Calculated properties

Within r2SCAN, Li4Sr3SnGeN6 (Cm) (remark: doubtful: the cell and its end members may not have kept one structure) is found to have an energy of mixing from Li4Sr3Ge2N6 and Li4Sr3Sn2N6 in the C2/m structure of 5.261 meV/atom.